{"compound": "(001)-oriented MnSe2O5 surface", "space_group": "No. 15", "system": "10.2 Å thick film", "method": "PBEsol", "surface energy [J/m2]": 0.2}
{"compound": "Nb2GaC MAX phase", "space_group": "P63/mmc", "system": "(11-20) surface, 4.7 Å film", "method": "PET-MAD-S 1.6 (machine-learned potential)", "surface energy [J/m2]": 2.5}
{"compound": "FePtNi", "space_group": "C2", "system": "(001) surface, 10.6 Å film", "method": "SevenNet-0 (machine-learned potential)", "surface energy [J/m2]": 1.3}
{"compound": "(010)-oriented Zr2VCN2 surface", "space_group": "No. 44", "system": "4.5 Å thick film", "method": "r2SCAN", "remark": "doubtful: it includes the strain energy of another functional's geometry", "surface energy [J/m2]": 1.4}
{"compound": "(001)-oriented GaAl4N5 surface", "space_group": "No. 71", "system": "14.4 Å thick film", "method": "HSE06", "surface energy [J/m2]": 3.4}
{"compound": "(10-10)-oriented Hf2IrAl3 surface", "space_group": "No. 194", "system": "13.5 Å thick film", "method": "LDA", "remark": "doubtful: it includes the strain energy of another functional's geometry", "surface energy [J/m2]": 2.0}
{"compound": "(10-10)-oriented Mn6Ge2P surface", "space_group": "No. 189", "system": "21.9 Å thick film", "method": "HSEsol", "remark": "doubtful: it includes the strain energy of another functional's geometry", "surface energy [J/m2]": 1.5}
{"compound": "(11-20)-oriented HCoOCl surface", "space_group": "No. 186", "system": "8.2 Å thick film", "method": "r2SCAN", "surface energy [J/m2]": 0.4}